Computed values

CoFe₂B₂ (P4/mbm) by r2SCAN => ⟨σ_abs⟩/V over the 700–1350 nm band for a small sphere in H₂O 5.5 μm² per μm³, ⟨σ_abs⟩/V over the 400–700 nm band for a small sphere in H₂O 14.2 μm² per μm³